DFT results

stack of orthorhombic HfO2(100) on amorphous SiO2, heterointerface 2 / HSE06 hybrid DFT (remark: one small model of the interface; this method missed its lab check) / valence band offset (VBM of orthorhombic HfO2 less that of amorphous SiO2) 0.42 eV / conduction band offset (CBM of amorphous SiO2 less that of orthorhombic HfO2) 1.02 eV
a stack of amorphous Al2O3 on monolayer WSe2, interface 2 / HISS (remark: one small model of the interface; the same calculation in HSE06 missed its lab check) / valence band offset (VBM of monolayer WSe2 less that of amorphous Al2O3) 2.79 eV / conduction band offset (CBM of amorphous Al2O3 less that of monolayer WSe2) 1.90 eV
a-Al2O3/a-InGaZn4O7 heterojunction, heterointerface 1 / HISS (remark: one small model of the interface; the same calculation in HSE06 missed its lab check) / height of the valence band edge of amorphous InGaZn4O7 above that of amorphous Al2O3 -0.06 eV / conduction band step going from amorphous InGaZn4O7 up to amorphous Al2O3 3.18 eV
stack of Al2O3 on cation-terminated In0.5Ga0.5As(001), interface 1, the upper cation-terminated (001) face of In0.5Ga0.5As against Al2O3 / HSE06 hybrid DFT (remark: one small model of the interface; the alloy is an ordered stand-in; this method missed its lab check) / valence-band offset between In0.5Ga0.5As and amorphous Al2O3, positive when the In0.5Ga0.5As VBM is higher 2.36 eV / conduction band step going from In0.5Ga0.5As up to amorphous Al2O3 2.56 eV
Si(110)/SiO2/HfO2 stack on the silicon substrate, interface 3, the second interface of SiO2 with HfO2 / HISS (remark: one small model of the interface; the same calculation in HSE06 missed its lab check) / height of the valence band edge of amorphous SiO2 above that of amorphous HfO2 -0.76 eV / conduction band step going from amorphous SiO2 up to amorphous HfO2 -1.43 eV
a stack of nitrided SiO2 on Si(110), interface 1 / HISS (remark: one small model of the interface; the same calculation in HSE06 missed its lab check) / hole barrier from Si into amorphous SiO2 (VBM of Si minus VBM of amorphous SiO2) 3.94 eV / CBO, CBM of a-SiO2 minus CBM of Si 3.19 eV
monolayer H-MoTe2 on a polar monolayer of α-In2Se3-type Ga2S3, 1×1 on 1×1 cells, the polar layer strained to fit, the polar layer's dipole towards H-MoTe2, which lies on its fourfold side / rev-vdW-DF2 (remark: not checked against measurements) / valence band offset (H-MoTe2's edge minus the polar layer's) 0.217 eV / valence band edge of H-MoTe2 relative to the vacuum below the polar layer -6.557 eV / conduction band offset (H-MoTe2's edge minus the polar layer's) -0.233 eV / conduction band edge of H-MoTe2 relative to the vacuum below the polar layer -5.400 eV
a stack of Al2O3 on Ga-terminated GaSb(001), interface 2, the lower cation-terminated (001) face of GaSb against Al2O3 / HISS (remark: one small model of the interface; the same calculation in HSE06 missed its lab check) / valence-band offset between GaSb and amorphous Al2O3, positive when the GaSb VBM is higher 4.43 eV / conduction band step going from GaSb up to amorphous Al2O3 1.20 eV
PtSe2 monolayer on a polar CuInP2Se6 monolayer, PtSe2(√3×√3)/polar layer(1×1), interlayer twist 30°, polar layer strained to commensurability, its Cu side at the interface, its dipole toward the interface / optB86b-vdW (remark: not checked against measurements) / VB offset (positive when the PtSe2 edge lies above the polar layer's) 0.001 eV / valence band maximum of PtSe2 relative to the vacuum level below the polar layer -5.835 eV / conduction band offset of PtSe2 relative to the polar layer 0.190 eV / vacuum-aligned CBM of PtSe2 (vacuum reference below the polar layer) -4.566 eV
Si2N2O deposited on Si(001), heterointerface 2 / r2SCAN meta-GGA (remark: one small model of the interface; the same calculation in HSE06 missed its lab check) / hole barrier from Si into amorphous Si2N2O (VBM of Si minus VBM of amorphous Si2N2O) 1.42 eV / CBO, CBM of a-Si2N2O minus CBM of Si 1.89 eV
monolayer SnS2 on a polar monolayer of α-In2Se3-type Ga2S3, 1×1 on 1×1 cells, the polar layer strained to fit, the polar layer's dipole towards SnS2, which lies on its fourfold side / r2SCAN+rVV10 (remark: not checked against measurements) / VB offset (positive when the SnS2 edge lies above the polar layer's) -1.358 eV / valence band maximum of SnS2 relative to the vacuum level below the polar layer -8.619 eV / conduction band offset of SnS2 relative to the polar layer -1.622 eV / vacuum-aligned CBM of SnS2 (vacuum reference below the polar layer) -6.648 eV
Al2O3 deposited on Si(001), interface 1, the upper (001) face of Si against Al2O3 / HSE06 hybrid DFT (remark: one small model of the interface; this method missed its lab check) / hole barrier from Si into amorphous Al2O3 (VBM of Si minus VBM of amorphous Al2O3) 2.18 eV / CBO, CBM of a-Al2O3 minus CBM of Si 2.13 eV
stack of SiO2 on 4H-SiC(11-20), heterointerface 1 / HSE06 hybrid DFT (remark: one small model of the interface; this method missed its lab check) / valence band offset (VBM of 4H-SiC less that of amorphous SiO2) 2.41 eV / conduction band offset (CBM of amorphous SiO2 less that of 4H-SiC) 1.93 eV
stack of pseudomorphic Ge on Si0.25Ge0.75(001), heterointerface 1 / HSE06 hybrid DFT (remark: this method missed its lab check) / valence band offset (VBM of Ge less that of Si0.25Ge0.75) 0.23 eV
stack of amorphous SiO2 on rutile SnO2(101), heterointerface 2 / r2SCAN meta-GGA (remark: one small model of the interface; the same calculation in HSE06 missed its lab check) / valence band offset (VBM of rutile SnO2 less that of amorphous SiO2) 0.40 eV / conduction band offset (CBM of amorphous SiO2 less that of rutile SnO2) 4.18 eV
a stack of amorphous HfO2 on monolayer MoS2, interface 1 / HSE06+D3(BJ) (remark: one small model of the interface; this method missed its lab check) / valence band offset (VBM of monolayer MoS2 less that of amorphous HfO2) 0.82 eV / conduction band offset (CBM of amorphous HfO2 less that of monolayer MoS2) 2.62 eV